Simulation summary

When a single Mo adatom on the Cu(111) surface whose outermost layer is one-quarter Pb is calculated with r2SCAN+rVV10 (remark: this method missed its lab check on metal adatoms; functionals disagree on its spin; the added element's arrangement is assumed; one such structure, met by chance), the adsorption energy from the free atom, once it has entered or rearranged the surface is -3.340 eV. We ran GGA-PBEsol on a lone Ru adatom at an A step (square microfacet) of Ru(0001), with Sb at every third step-edge site (remark: the same calculation in r2SCAN+rVV10 missed its lab check on metal adatoms; functionals disagree on its spin; the added element's arrangement is assumed; one such structure, met by chance) and found that its adsorption energy from the free atom, once it has entered or rearranged the surface is -7.968 eV.